DFT results

HSE06 gives rhombohedral Rb3AlGa2Bi3H3 (R3) a hole mass (harmonic mean over directions) of 0.079 m_e and an energy of mixing from RbGaBiH and RbAlBiH in the P3m1 structure of 1.393 meV/atom.
PBEsol+D3 predicts that monoclinic BaOCl (C2/m) (remark: doubtful) has a hole mass (harmonic mean over directions) of 4.797 m_e.
LMBJ gives tetragonal RbHgF (P4/nmm) a hole mass (harmonic mean over directions) of 1.004 m_e.
PBEsol predicts that orthorhombic ZnSiO3 (Amm2) (remark: doubtful) has a hole mass (harmonic mean over directions) of 1.804 m_e.